Simulation summary

When perovskite SrTiO3 with 3 Ba for Sr in 4 formula units (lowest arrangement found, (001) film at 0% biaxial strain, space group Pm, pseudocubic axes a ≤ b) is calculated with PBEsol (remark: not checked against measurements; for one orientation of the dopants; the cell is polar, so this may be a frozen ferroelectric's response; omits the quantum motion that keeps real SrTiO3 non-polar; includes local shifts around the defects), the polarization P from ionic displacements and formal charges is 20.9 μC/cm².
We ran LDA on perovskite SrTiO3 with 1 Hf for Ti in 4 formula units ((001) film clamped to the lattice of LaNiO3, space group P4, pseudocubic axes a ≤ b) (remark: not checked against measurements; for one orientation of the dopants; the cell is polar, so this may be a frozen ferroelectric's response; omits the quantum motion that keeps real SrTiO3 non-polar; includes local shifts around the defects) and found that its polarization P from ionic displacements and formal charges is 13.9 μC/cm².
We ran PBEsol on RP-phase Sr3Ti2O7 co-doped with 1 La at the Sr site and 1 Sc at the Ti site per 2 f.u. (lowest arrangement found, stress-free, space group P1, the ideal Ruddlesden-Popper cell's axes a ≤ b) (remark: not checked against measurements; the cell is polar, so this may be a frozen ferroelectric's response; includes local shifts around the defects) and found that its polarization P from ionic displacements and formal charges is 12.2 μC/cm².
When perovskite-phase SrHfO3 with 2 tantalum substituted for hafnium and 1 strontium vacancy for every 8 formula units (most stable configuration found, fully relaxed, P1 symmetry, pseudocubic a ≤ b ≤ c) is calculated with LDA (remark: not checked against measurements; the cell is polar, so this may be a frozen ferroelectric's response; includes local shifts around the defects), the polarization P from ionic displacements and formal charges is 3.9 μC/cm².
We ran r2SCAN+rVV10 on Zr-doped rutile TiO2 (1 Zr replacing Ti in 16 formula units) (stress-free, space group Fmmm, the ideal rutile cell's axes a ≤ b) (remark: not checked against measurements; functionals disagree on whether it's polar; its symmetry isn't settled; undoped rutile TiO2 comes out much too soft; includes local shifts around the defects) and found that its polarization P from ionic displacements and formal charges is 0.0 μC/cm².
We ran LDA on anatase TiO2:Ba,Ta (1 Ba and 2 Ta at Ti sites, 16-formula-unit cell) (energetically preferred among sampled configurations, mechanically free, P1 structure, axes a ≤ b of the anatase parent cell) (remark: not checked against measurements; the cell is polar, so this may be a frozen ferroelectric's response; includes local shifts around the defects) and found that its polarization P from ionic displacements and formal charges is 4.2 μC/cm².
When (Al, H) co-doped rutile TiO2 (1 Ti-site Al and 1 interstitial H in 16 f.u.) (lowest-energy configuration found, relaxed to zero stress, space group P1, parent rutile axes with a ≤ b) is calculated with r2SCAN+rVV10 (remark: not checked against measurements; the rutile cell can't hold a distortion that may lower it; the cell is polar, so this may be a frozen ferroelectric's response; undoped rutile TiO2 comes out much too soft; includes local shifts around the defects), the polarization P from ionic displacements and formal charges is 6.0 μC/cm².
We ran LDA on perovskite (SrTiO3)_8 containing 1 Sr-site La and 1 Ti-site Sc (one quasi-random cell, stress-free, space group R3, pseudocubic axes a ≤ b ≤ c) (remark: not checked against measurements; the cell is polar, so this may be a frozen ferroelectric's response; its symmetry isn't settled; omits the quantum motion that keeps real SrTiO3 non-polar; includes local shifts around the defects) and found that its polarization P from ionic displacements and formal charges is 11.4 μC/cm².
We ran PBEsol on rutile TiO2 ((100) film clamped to the lattice of RuO2, space group Pnn2, the ideal rutile cell's axes) (remark: not checked against measurements; the cell is polar, so this may be a frozen ferroelectric's response; undoped rutile TiO2 comes out much too soft) and found that its polarization P from ionic displacements and formal charges is 37.0 μC/cm².
We ran r2SCAN+rVV10 on Nd-doped, O-deficient anatase TiO2 (2 Nd_Ti + 1 V_O in 16 f.u.) (energetically preferred among sampled configurations, mechanically free, P1 structure, axes a ≤ b of the anatase parent cell) (remark: not checked against measurements; the cell is polar, so this may be a frozen ferroelectric's response; includes local shifts around the defects) and found that its polarization P from ionic displacements and formal charges is 8.1 μC/cm².
We ran PBEsol on CaTiO3 (perovskite) ((001) film biaxially strained by -1%, Pm structure, pseudo-cubic cell with a ≤ b) (remark: not checked against measurements; functionals disagree on whether it's polar; the cell is polar, so this may be a frozen ferroelectric's response) and found that its polarization P from ionic displacements and formal charges is 9.4 μC/cm².
When a superlattice of alternating rutile TiO2 and HfO2 layers in the (100) orientation (2 and 1 cation planes in turn, stress-free, space group Pnn2, the ideal rutile cell's axes) is calculated with r2SCAN+rVV10 (remark: not checked against measurements; the rutile cell can't hold a distortion that may lower it; the cell is polar, so this may be a frozen ferroelectric's response; undoped rutile TiO2 comes out much too soft), the polarization P from ionic displacements and formal charges is 19.3 μC/cm².
When a superlattice of alternating rutile TiO2 and SnO2 layers in the (100) orientation (2 and 1 cation planes in turn, stress-free, space group Pnn2, the ideal rutile cell's axes) is calculated with PBEsol (remark: not checked against measurements; the rutile cell can't hold a distortion that may lower it; functionals disagree on how polar it is; the cell is polar, so this may be a frozen ferroelectric's response; undoped rutile TiO2 comes out much too soft), the polarization P from ionic displacements and formal charges is 16.0 μC/cm².
We ran LDA on perovskite CaTiO3 with 2 Ga for Ti and 1 O vacancy in 8 formula units (lowest arrangement found, stress-free, space group Pm, pseudocubic axes a ≤ b ≤ c) (remark: not checked against measurements; the cell is polar, so this may be a frozen ferroelectric's response; includes local shifts around the defects) and found that its polarization P from ionic displacements and formal charges is 3.3 μC/cm².
When perovskite BaTiO3 with 6 Zr for Ti in 8 formula units (one quasi-random cell, stress-free, space group Cmc21, pseudocubic axes a ≤ b ≤ c) is calculated with PBEsol (remark: not checked against measurements; the cell is polar, so this may be a frozen ferroelectric's response; includes local shifts around the defects), the polarization P from ionic displacements and formal charges is 8.3 μC/cm².
We ran PBEsol on rutile TiO2 codoped with 1 Al_Ti and 1 P_Ti per 16 f.u. (lowest-energy configuration found, relaxed to zero stress, space group P1, parent rutile axes with a ≤ b) (remark: not checked against measurements; the rutile cell can't hold a distortion that may lower it; the cell is polar, so this may be a frozen ferroelectric's response; undoped rutile TiO2 comes out much too soft; includes local shifts around the defects) and found that its polarization P from ionic displacements and formal charges is 14.9 μC/cm².
We ran r2SCAN+rVV10 on SrTiO3 (perovskite, 4 f.u. cell, 1 Zr in place of Ti) (coherent epitaxial (001) film on LaNiO3 substrate, space group P4, axes a_pc ≤ b_pc) (remark: not checked against measurements; for one orientation of the dopants; the cell is polar, so this may be a frozen ferroelectric's response; omits the quantum motion that keeps real SrTiO3 non-polar; includes local shifts around the defects) and found that its polarization P from ionic displacements and formal charges is 15.9 μC/cm².
We ran PBEsol on a rutile cell of 16 TiO2 formula units with 2 Ti replaced with Al and 1 O atom removed (lowest-energy configuration found, (101) film strained 50% of the way to the RuO2 lattice, space group P1, ideal rutile axes) (remark: not checked against measurements; the rutile cell can't hold a distortion that may lower it; for one orientation of the dopants; the cell is polar, so this may be a frozen ferroelectric's response; undoped rutile TiO2 comes out much too soft; includes local shifts around the defects) and found that its polarization P from ionic displacements and formal charges is 8.9 μC/cm².
When a rutile TiO2 supercell (8 formula units) with 1 La substituting for Ti and 1 F for O (lowest-energy configuration found, relaxed to zero stress, space group P1, parent rutile axes with a ≤ b) is calculated with PBEsol (remark: not checked against measurements; the rutile cell is partly reconstructed; the cell is polar, so this may be a frozen ferroelectric's response; undoped rutile TiO2 comes out much too soft; includes local shifts around the defects), the polarization P from ionic displacements and formal charges is 4.6 μC/cm².
We ran LDA on defective BaTiO3 (perovskite, 8 f.u. cell, 1 Ba vacancy + 1 O vacancy) (most stable configuration found, fully relaxed, monoclinic Cm, pseudocubic a ≤ b ≤ c) (remark: not checked against measurements; the cell is polar, so this may be a frozen ferroelectric's response; includes local shifts around the defects) and found that its polarization P from ionic displacements and formal charges is 16.4 μC/cm².
When rutile TiO2 with 4 interstitial H and 1 Ti vacancy in 8 formula units (lowest-energy configuration found, relaxed to zero stress, space group P1, parent rutile axes with a ≤ b) is calculated with PBEsol (remark: not checked against measurements; the cell is polar, so this may be a frozen ferroelectric's response; undoped rutile TiO2 comes out much too soft; includes local shifts around the defects), the polarization P from ionic displacements and formal charges is 14.7 μC/cm².
When Ruddlesden-Popper Sr3Zr2O7 ((001) film at +2% biaxial strain, space group Cmc21, the ideal Ruddlesden-Popper cell's axes a ≤ b) is calculated with r2SCAN+rVV10 (remark: not checked against measurements; the cell is polar, so this may be a frozen ferroelectric's response), the polarization P from ionic displacements and formal charges is 7.7 μC/cm².
We ran r2SCAN+rVV10 on a rutile TiO2 supercell (8 formula units) with 1 Al substituting for Ti and 1 F for O (film orientation: (110), biaxial strain: -2%, space group: Cm, configuration: lowest in energy found, axes: ideal rutile cell with a ≤ b) (remark: not checked against measurements; the cell is polar, so this may be a frozen ferroelectric's response; undoped rutile TiO2 comes out much too soft; includes local shifts around the defects) and found that its polarization P from ionic displacements and formal charges is 12.1 μC/cm².
When a rutile cell of 16 TiO2 formula units with 2 Ti replaced with Al and 1 O atom removed (film orientation: (110), biaxial strain: +2%, space group: Cm, configuration: lowest in energy found, axes: ideal rutile cell with a ≤ b) is calculated with r2SCAN+rVV10 (remark: not checked against measurements; the rutile cell can't hold a distortion that may lower it; for one orientation of the dopants; the cell is polar, so this may be a frozen ferroelectric's response; undoped rutile TiO2 comes out much too soft; includes local shifts around the defects), the polarization P from ionic displacements and formal charges is 12.7 μC/cm².